Computed values

| crystal | space group | theory | incompressibility [GPa] |
|---|---|---|---|
| thallium(III) selenide | C2/c | r²SCAN+rVV10 | 28 |